α-cristobalite SiO2(101) with 4.9 single silanols per nm², reaction Si-O-H* + InMe3 → Si-O-InMe2* + CH4 (next cycle's ligand exchange; following O-H* + SiCl4 → O-SiCl3* + HCl and then O-SiCl3* + H2O → O-SiCl2(OH)* + HCl and then O-SiCl2(OH)* + H2O → O-SiCl(OH)2* + HCl and then O-SiCl(OH)2* + H2O → O-Si(OH)3* + HCl; the grafted Si is bonded to one O of the surface), 1.63 nm² cell | RPBE//r2SCAN+rVV10 (remark: r2SCAN+rVV10 missed its lab check on barriers) | E(TS) − E(adsorbed reactants) 0.59 eV | E_TS relative to the separated reactants 0.66 eV | ΔE‡_rev (adsorbed products → TS) 1.43 eV | maximum rise in energy from any state to a later one on the full reaction and desorption profile 0.66 eV